DFT results

bare Ru(0001), surface Ru atom (bonded to 9 Ru, and to N of the adsorbate; 0.1 Å above the adsorbate-free surface's top heavy atom) beside intact adsorbed NH3, coverage 0.99 per nm² by PBEsol ΔSCF on r²SCAN+rVV10 geometries → EB(Ru 3d5/2) (EF = 0, calibrated to one experimental line) 279.87 eV, Ru 3d5/2 CLS relative to the substrate component -0.13 eV
bare RuAl(110) surface, surface Ru atom (bonded to 6 Al and 4 Ru, and to P of the adsorbate; 0.1 Å above the adsorbate-free surface's top heavy atom) beside intact adsorbed PCl3, coverage 1.00 per nm² by PBEsol ΔSCF on r²SCAN+rVV10 geometries (remark: its lab check passed, but had no case like this; its calibration, in a metal, may not carry over; at best metastable, as a reacted form is lower) → EB(Ru 3d5/2) (EF = 0, calibrated to one experimental line) 279.06 eV